Sn substitution for Ni at the (011) TB in MnP-type NiSi, one solute atom per 0.66 nm² / r²SCAN (remark: not checked against measurements) / segregation energy at the most stable site, relative to a substitutional site in bulk NiSi (negative = favorable segregation) -0.93 eV